Crystal & System & Theory & Remark & Ea from the adsorbed reactant [eV] \\
\hline
surface reaction Al(acac)Cl(ads) → Al(acac)(ads) + Cl(ads) on RuAl(110) (Al/Ru-terminated) & acac: acetylacetonate & optB88-vdW//rev-vdW-DF2 & the same calculation in rev-vdW-DF2 missed its lab check; the top lies below the separated reactants or products & 0.40 \\